Simulation summary

When cadmium replacing aluminum in C11b Cr2Al (I4/mmm) (substituted fraction x = 1/9) is calculated with r2SCAN, the energy of substitution is 2.07 eV.